Within GGA-PBE, Ni3CuAl4 (space group R-3m) (+2% biaxial strain in the (0001) plane) is found to have a DOS near EF (about ±0.2 eV) of 0.345 states/eV per atom.

Within GGA-PBEsol, bcc Nb is found to have a DOS near EF (about ±0.2 eV) of 1.468 states/eV per atom and an avg. Fermi velocity vF of 5.747 10⁵ m/s.

Within GGA-PBE, cubic NbC is found to have a DOS near EF (about ±0.2 eV) of 0.356 states/eV per atom, an avg. Fermi velocity vF of 8.269 10⁵ m/s, a Voigt–Reuss–Hill shear modulus of 206.1 GPa, a Hill Young's modulus EH of 503.5 GPa, a c11 of 660.0 GPa and a c12 of 121.8 GPa. In the lab, it shows a shear modulus of 188 GPa (B1, 300 K), a Young's modulus of 580 GPa, a C11 of 620 GPa (rock salt, single crystal) and a C12 of 200 GPa (rock salt, single crystal).

cubic CuCd (space group Pm3̄m) (+1.5% biaxial (001) strain at constant perpendicular cell length) was studied in LAK, where its DOS near EF (about ±0.2 eV) equals 0.266 states/eV per atom, its avg. Fermi velocity vF equals 14.32 10⁵ m/s, its E_strained − E_unstrained equals 3.823 meV/atom and its half-trace of the in-plane stress tensor (compression negative) equals 2.539 GPa.

Pt2SSe2Te (space group Pm) (-1.2% biaxial strain in the (100) plane) was studied in PBE+D3(BJ), where its DOS near EF (about ±0.2 eV) equals 0.258 states/eV per atom, its E_strained − E_unstrained equals 3.495 meV/atom and its half-trace of the in-plane stress tensor (compression negative) equals -2.235 GPa.

Within GGA-PBEsol, tetragonal LaNi₂Ge₂ (space group I4/mmm) (-0.5% uniaxial strain parallel to [001]) is found to have a DOS near EF (about ±0.2 eV) of 0.782 states/eV per atom, an E_strained − E_unstrained of 0.069 meV/atom and a uniaxial stress σ (positive in tension) of -0.500 GPa.

Within GGA-PBE, monoclinic ordered PtGe₀.₅Si₀.₅ (space group P2₁/m) (keeping the Ni₂GeSi lattice) is found to have a DOS near EF (about ±0.2 eV) of 0.214 states/eV per atom.

Within revPBE, hexagonal MnNiAl (space group P6₃/mmc) (+1% uniaxial strain parallel to [11̄00]) is found to have a DOS near EF (about ±0.2 eV) of 0.644 states/eV per atom, a spin polarization near EF of -42.47 % and a largest atomic spin magnetic moment of 3.012 Bohr magnetons.

orthorhombic ZrNb₂N₃ (space group Immm) ((001) biaxial strain, ε = +2%) was studied in TPSS, where its DOS near EF (about ±0.2 eV) equals 0.382 states/eV per atom.

Within GGA-PBE, cubic RuSi₂ (space group Fm3̄m) (keeping the CoSi₂ lattice) is found to have a DOS near EF (about ±0.2 eV) of 0.605 states/eV per atom, an avg. Fermi velocity vF of 6.368 10⁵ m/s, a c11 of 316.2 GPa, a c12 of 357.3 GPa and a c44 of -40.36 GPa.

Within rev-vdW-DF2, cubic ScHfIr₄ (space group F4̄3m) (keeping the ScHfCo₄ lattice) is found to have a DOS near EF (about ±0.2 eV) of 0.513 states/eV per atom.

monoclinic NbW₂Mo (space group P2/m) was studied in GGA-PBE, where its DOS near EF (about ±0.2 eV) equals 0.425 states/eV per atom and its avg. Fermi velocity vF equals 7.575 10⁵ m/s.

tetragonal InBeP (space group P4/nmm) was studied in GGA-PBE, where its DOS near EF (about ±0.2 eV) equals 0.207 states/eV per atom, its c11 equals 130.3 GPa, its c12 equals 7.31 GPa, its c13 equals 13.15 GPa, its c33 equals 72.21 GPa and its c44 equals 16.23 GPa.

Within RPBE, tetragonal ordered In₀.₅Ga₀.₅Se₀.₅Te₀.₅ (space group P4/mmm) is found to have a DOS near EF (about ±0.2 eV) of 0.363 states/eV per atom and an avg. Fermi velocity vF of 8.577 10⁵ m/s.

tetragonal ScRe₅Sn₂C₂ (space group I4/mmm) (keeping the ScMn₅Sn₂C₂ lattice) was studied in GGA-PBE (remark: doubtful), where its DOS near EF (about ±0.2 eV) equals 0.750 states/eV per atom.

Within PBEsol+SOC, a 2D form of ordered W₀.₅Mo₀.₅Te₂ is found to have a DOS near EF (about ±0.2 eV) of 0.198 states/eV per atom.